When a single Ir adatom on uncoated TaC(100) is calculated with r2SCAN+rVV10, the distance to the nearest C atom (at the easiest hop's saddle) is 2.17 Å, the height above the clean surface's outermost atom (at the easiest hop's saddle) is 1.60 Å, the Bader charge (at the easiest hop's saddle) is -0.40 e and the magnitude of its Hirshfeld spin moment (at the easiest hop's saddle) is 0.00 μB. We ran r2SCAN+rVV10 on Cu/graphene (single adatom) and found that its distance to the nearest C atom (at its lowest site) is 2.15 Å, its height above the clean surface's outermost atom (at its lowest site) is 2.11 Å, its Bader charge (at its lowest site) is 0.12 e and its magnitude of its Hirshfeld spin moment (at its lowest site) is 0.77 μB.